C₂H₃KS₃ [P2₁/c] | r²SCAN+rVV10 | bulk modulus B 12 GPa
Y3MgNi8 [R3m] | r²SCAN | bulk modulus B 130 GPa